First-principles data

According to DFT-PBE, Ga4ScAlN6 [Cm] has a calculated E_gap of 2.22 eV.